DFT results

## the aqueous oxidation of the Ge-Si bond of Ge(OSiH3)2(SiH3)-SiH3 (a cluster model of SiGe under its native oxide) by peracetic acid, 3 further explicit waters, etchant at 1 mol/L, multistep oxidation
B3LYP-D4/C-PCM results
remark: this method missed its lab check; ωB97M-V's barriers for Ge and SiGe are far above those from measured etch rates
Gibbs free energy rise ΔG (25 °C, between the two barrier-defining points of ωB97M-V): 72.5 kJ/mol

## cubic GaP in No. 216, (110) antiphase boundary, after in-plane rigid-body translation from the ideal structure, free electron concentration 10×10²⁰ cm⁻³
PBEsol on r²SCAN geometries results
remark: not checked against measurements
fault energy per unit area: 467 mJ/m²